Calculations on the (010) surface of Pd5Au2Zn2 (C2/m) (4.0 Å film) with DFT (r2SCAN) yield a surface energy per unit area of 1.50 J/m^2.
Calculations on the (010) surface of imiterite (Ag2HgS2) (P21/c) (3.9 Å film) with DFT (PBEsol) yield a computed lowest direct band-gap energy E_dir of 1.568 eV.
Calculations on Mo substituting for Cr in WCr4Ga (F-43m) (1 in 16) with DFT (r2SCAN) yield a substitutional energy of 0.37 eV.
Calculations on Zn at the Al position in YAu₂Al₃ (P6/mmm) (1 in every 18 substituted) with DFT (r2SCAN) yield an a of 5.487 angstrom, a cell parameter along the c axis of 4.260 angstrom, a ⟨d⟩ from the doped site to its 8 NNs of 2.683 angstrom and a relative change in volume per atom of -0.310 %.
With DFT (PBEsol), we obtain for a neutral N interstitial in Yb4As3 (I-43d) (28-atom cell, As-rich) a ΔEf of 1.45 eV.
With DFT (PBEsol), we obtain for B at the C position (next to 6 Nb) in TaNb₂MoC₂ (P3m1) (1 in every 8 substituted) a substitutional energy of 0.64 eV.
Calculations on Ir at the Co position in MgCoGe (P4/nmm) (1 in every 8 substituted) with DFT (r2SCAN) yield a DOS within ~0.4 eV of EF of 0.500 states/eV per atom.
With hybrid DFT (HSE06), we obtain for a neutral N vacancy (site 4 of 5) in Ga8N7P (Cm) (32-atom cell) a computed widest band gap in the vicinity of the Fermi level of 1.254 eV and a computed gap between the highest occupied and lowest unoccupied levels of 0.000 eV.